Simulation summary

[DFT-r2SCAN] ZnSe (zinc(II) selenide), P substitutional on Se (PSe): distance between P and its nearest neighbor Zn in the 0 charge state = 2.30 Å, P displacement from the ideal lattice site, charge state 0 = 0.05 Å